Q: What does PBEsol ΔSCF on r²SCAN+rVV10 geometries give for a Si atom (in a molecule with no bond to the surface; bonded to 3 O and C) of intact adsorbed Si(nPr)(OMe)3 on (101) face of alpha-cristobalite SiO2 with 2.4 O-bound trimethylsilyl groups and 2.4 OH groups per square nanometre (0.61 nm⁻² coverage) (remark: not checked against measurements; one of several forms of this termination)?
A: The core-level Si 2p3/2 binding-energy shift (relative to Si bonded to 3 O and C in gaseous Si(nPr)(OMe)3) is -0.33 eV.

Task: estimate the PBEsol ΔSCF on r²SCAN+rVV10 geometries result for a Si atom (bonded to 3 I, and to O of the surface) of intact adsorbed SiI4 on hydroxylated monoclinic HfO2(-111), with 2.3 terminal OH and 2.3 bridging OH per nm² (coverage 0.76 per nm²) (remark: not checked against measurements; partly dissociated, with a bond stretched by over 18%; at best metastable, as a reacted form is lower).
Answer: silicon 2p3/2 core-electron binding energy shift (ΔCEBE) from Si bonded to 4 I in gaseous SiI4 -1.07 eV

Task: estimate the PBEsol ΔSCF on r²SCAN+rVV10 geometries result for a Si atom (in SiH3; bonded to 3 H, and to N of the surface) of reacted SiH4 (split into SiH3 (on N) and H (on Ga)) on pristine GaN(10-10) (1.01 nm⁻² coverage) (remark: not checked against measurements; other products may be lower).
Answer: silicon 2p3/2 core-electron binding energy shift (ΔCEBE) from Si bonded to 4 H in gaseous SiH4 -0.99 eV

Task: estimate the HSE06 ΔSCF on r²SCAN+rVV10 geometries result for a Si atom (in H6NSi3; bonded to 2 H and N, and to N of the surface; Si-N 1.76 Å, Si-surface N 1.78 Å; one of 2 alike) of reacted trisilylamine (split into H6NSi3 (on N and Si) and 3 × H (on Si)) on β-Si3N4 (0001) surface without adsorbates (0.67 nm⁻² coverage) (remark: not checked against measurements; the surface is metastable, as it has a lower form; other products may be lower).
Answer: Si 2p3/2 photoelectron binding-energy shift ΔE_b, taking Si bonded to 3 H and N in gaseous SiH3(NSi2H6) as zero 0.34 eV